DFT results

Task: estimate the PET-OMAD-S (machine-learned potential) result for Cu3Au-type Ir₃Ti.
Answer: lowest optical phonon at the zone centre (negative if imaginary) 130.9 cm⁻¹

Q: What does HSE06 give for Ti4IrAu (P4/mmm)?
A: The lowest optical phonon at the zone centre (negative if imaginary) is 74.16 cm⁻¹.

Q: What does HSE06 give for Ag₂Pt₂Zn (I4/mmm)?
A: The lowest optical phonon at the zone centre (negative if imaginary) is 66.08 cm⁻¹.

Q: What does LDA give for VW (Fd3̄m)?
A: The lowest optical phonon at the zone centre (negative if imaginary) is 194.9 cm⁻¹.

Task: estimate the r2SCAN result for GeSi (P3m1) (at p = 6 GPa).
Answer: lowest optical phonon at the zone centre (negative if imaginary) 60.36 cm⁻¹

Q: What does PBEsol give for Ba₂HfS₂Te₂ (I4/mmm)?
A: The lowest optical phonon at the zone centre (negative if imaginary) is 50.83 cm⁻¹.

Task: estimate the PET-OMat-S (machine-learned potential) result for AuAgIn (P4/nmm).
Answer: lowest optical phonon at the zone centre (negative if imaginary) 31.60 cm⁻¹

Task: estimate the PET-OMAD-S (machine-learned potential) result for AlIn₂Y (P4/mmm).
Answer: lowest optical phonon at the zone centre (negative if imaginary) 98.77 cm⁻¹

Q: What does HSE06 give for KS₂Sb (P3̄m1)?
A: The lowest optical phonon at the zone centre (negative if imaginary) is -47.08 cm⁻¹.

Task: estimate the PET-OMAD-S (machine-learned potential) result for CdK₂Se₄Si (I4̄2m).
Answer: lowest optical phonon at the zone centre (negative if imaginary) 33.47 cm⁻¹

Task: estimate the r2SCAN result for Ni₄PdSr (P6̄m2).
Answer: lowest optical phonon at the zone centre (negative if imaginary) 82.11 cm⁻¹

Q: What does PBEsol give for Al₃CuNbTa (R3m) (under uniaxial strain of -1% in the [11̄00] direction)?
A: The lowest optical phonon at the zone centre (negative if imaginary) is 122.3 cm⁻¹.

Task: estimate the r2SCAN result for MgVO3 (Cmcm) (+0.8% biaxial strain in the (100) plane).
Answer: lowest optical phonon at the zone centre (negative if imaginary) 98.73 cm⁻¹

Q: What does HSE06 give for S₅Sr₄Zn (I4/mmm)?
A: The lowest optical phonon at the zone centre (negative if imaginary) is -171.7 cm⁻¹.

Q: What does PBEsol give for Au₃Fe (Pmmn) (cell parameters taken from TaAu₃)?
A: The lowest optical phonon at the zone centre (negative if imaginary) is 46.69 cm⁻¹.

Task: estimate the PET-OMat-S (machine-learned potential) result for Cd₂Hg₂SeTe₃ (P3m1).
Answer: lowest optical phonon at the zone centre (negative if imaginary) 20.20 cm⁻¹